First-principles data

Q: What does TASK give for an O vacancy near the interface of a nitrogen-treated SiO2 layer on Si(001) (interface 1, depth 5.4 Å into a-SiO2, 2 silicon neighbors) (remark: one site in one model; shallow levels aren't counted)?
A: The stable charge q for EV ≤ EF ≤ EC of Si is 0.00 e.

Task: estimate the DFT-r2SCAN result for O vacancy close to the Si(001)/HfSiO4 interface (0.7 Å into a-HfSiO4 from interface 2 (lower Si(001)/a-HfSiO4 interface), site bonded to 2 Hf and 1 Si) (remark: one site in one model; shallow levels aren't counted).
Answer: stable charge q for EV ≤ EF ≤ EC of Si 0.00 e